First-principles data

carbon on the silicon site near the interface of SiO2 with the polar faces of 4H-SiC (model 3) (site bound to 4 C in 4H-SiC, 1.6 Å from interface 2, where its (000-1) carbon face meets SiO2) was studied in HSE06 (remark: one site in one model), where its net spin moment, q = +1 equals 1 μ_B, its length of the shortest bond formed by the C atom, with C, in the +1 charge state equals 1.554 angstrom, its intrinsic atomic orbital (IAO) partial charge of C in charge state +1 equals 0.02 e and its maximum Hirshfeld spin moment on a single atom (C), charge state +1 equals 0.25 μ_B. barium fluoride (BaF2) (Fm-3m) (cubic fluorite phase, [100] tensile loading, zero lateral and shear stresses) was studied in r²SCAN (remark: past the first instability in r2SCAN), where its relative change in volume ΔV/V0 under 47.5% tensile strain equals 36.4 %, its relative change in volume ΔV/V0 under 50% tensile strain equals 40.5 %, its relative change in volume ΔV/V0 under 52.5% tensile strain equals 44.8 %, its relative change in volume ΔV/V0 under 55% tensile strain equals 49.5 % and its relative change in volume ΔV/V0 under 57.5% tensile strain equals 54.5 %. Within PBE0-D3(BJ) on r2SCAN+rVV10 geometries, the reaction Si-O + CH3OH → Si-OCH3 + H-O of one molecule with one Si-O bond in carbon-doped oxide (SiCOH) with one CH3 for every three Si (amorphous Si30C10O55H30 model) (typical-bond average, N = 3) (remark: the same calculation in r2SCAN+rVV10 missed its lab check on reaction energies; the glass is a bond-switching model) is found to have a reaction energy ΔE referenced to the isolated molecule and the bare glass, negative if favorable of 0.45 eV. Within LAK ΔSCF on r2SCAN geometries, an O atom (neighbours Ga at 1.92 Å (which has 5 O), Zn at 2.02 Å (4 O), In at 2.20 Å (4 O), In at 2.21 Å (6 O); 3.21 Å from the defect) at an O vacancy holding one H (charge -1; as H on metal; the missing O was bonded to 2 In and 2 Zn; nearest metals Zn at 1.8 Å, In at 1.9 Å, In at 1.9 Å, Zn at 2.5 Å and Zn at 3.1 Å) in a-InGaZnO (In:Ga:Zn = 5:1:6) (remark: not checked against measurements; a learned potential made the glass; the structure isn't a minimum in HSE06; metals trap two of the electrons, and in HSE06 such forms are almost never as stable as charge +1; without the cell's charged background, about 0.2 eV higher per unit of positive charge) is found to have an EB(O 1s) − ⟨EB(O 1s, defect-free film)⟩ of 0.76 eV. Within r2SCAN+rVV10, the reaction Zn-O + H2 → Zn-H + H-O of one molecule with one Zn-O bond in amorphous ZnSnO3 (at one 2.07 Å bond picked for a low transition state, with the attacked Zn bonded to 4 O, and the leaving O to 3 Zn and 1 Sn at angles of 97°, 111° and 125° to the bond, at the transition state) (remark: a learned potential made the glass; reducing the cations instead may be far more favourable) is found to have a magnitude of the imaginary frequency with all other glass atoms fixed of 221 cm^-1, a Zn···O separation of the attacked centre and the leaving atom of 3.26 angstrom, a Zn–H attack distance (target atom to the attacking atom of the molecule) of 1.84 angstrom, a H···H distance (attacking atom of the molecule to transferred atom) of 0.90 angstrom and a leaving O–transferred H separation of 1.35 angstrom. The etch step (*O)3Si(NH2) + HF(g) → (*O)3SiF + NH3(g) (HF replacing NH2) on α-cristobalite SiO2(101) with 4.9 NH2 per nm² (1.63 nm² cell) was studied in r2SCAN+rVV10 (remark: the surface is metastable, as it has a lower form), where its new Si-F bond length in the product equals 1.59 angstrom. Within PBEsol on HSE06 geometries, Sn on Ga's site next to Zn on Ga's site in InGaZnO4 (P2/m) (Ga and Zn ordered in rows, charge +1, spin 1/2, about C1 symmetry, nucleus: Ga with 5 O at 1.85 to 2.15 Å, 1.94 Å from the atom with the most spin) (remark: the isotropic part lacks core polarization) is found to have a Fermi contact term for ⁶⁹Ga of -45.3 MHz and a ⁶⁹Ga anisotropic hyperfine parameter b (A∥ = a + 2b) of -0.48 MHz. The reaction H(surface) + 1/2 I2(g) → I(surface) + 1/2 H2(g) on 4H-SiC(0001), with one H on each top Si atom, after replacing 6.1 H per nm² by I (0.98 nm² cell) was studied in HSE06//r2SCAN+rVV10 (remark: r2SCAN+rVV10 missed its lab check on metals; on the hexagonally stacked one of this polytype's two terraces), where its mean reaction energy between zero coverage and this coverage equals -0.19 eV. an As vacancy near where Al2O3 meets the cation-terminated (001) face of In0.5Ga0.5As (interface 1, upper (001) surface of In0.5Ga0.5As, cation-terminated, adjoining Al2O3: site 4.9 Å within In0.5Ga0.5As, bonded to 2 Ga + 2 In) was studied in HSE06 (remark: one site in one model; one charge is only metastable; includes a wider rearrangement of the stack; not converged with the cell's size; this method missed its lab check), where its Fermi level position above the In0.5Ga0.5As VBM where the stable charge state changes between 0 and -1 equals 0.70 eV, its conduction band minimum of In0.5Ga0.5As minus the (0/-1) charge transition level equals -0.18 eV, its (0/-1) charge transition level above the VBM of amorphous Al2O3 equals 3.09 eV and its (0/-1) charge transition level below the CBM of amorphous Al2O3 equals 2.35 eV. Substitutional Si on the Y site neighboring an O vacancy in C-type Y2O3 (charge -3, C1 symmetry, local vibrational mode: the only one, mainly a stretch of O-Si) was studied in r²SCAN (remark: its lab check passed, but had no case like this), where its harmonic vibrational frequency shift on substituting ³⁰Si for the defect's ²⁸Si equals -4.5 cm^-1 and its ¹⁶O → ¹⁸O isotope shift of the harmonic frequency for an O atom 1.77 Å from the defect Si atom equals -27.2 cm^-1. SiH2I2 on Si-terminated tetragonal WSi2(112) with 6.4 preadsorbed Br atoms per nm² (surface cell area 1.24 nm²) was studied in optB88-vdW//rev-vdW-DF2 (remark: the same calculation in rev-vdW-DF2 missed its lab check on clean surfaces; the surface itself rearranges; the layer has a lower arrangement that the search missed), where its ΔE_ads (negative for stable adsorption) equals -0.61 eV and its adsorption energy difference from the bare surface (positive if weaker) equals 0.09 eV. Vacancy-assisted Ga migration in hafnium nitride (HfN) (Fm-3m) (occupying the Hf lattice site, associated with a missing Hf atom) was studied in r²SCAN, where its Bader atomic charge of gallium in the transition-state configuration equals 0.81 e, its μ(Ga) at the transition state equals 0 μ_B, its defect relaxation volume in the saddle-point configuration equals 6.1 Å³, its nearest gallium-nitrogen distance at the transition state equals 2.01 angstrom and its nearest gallium-hafnium distance at the transition state equals 2.51 angstrom.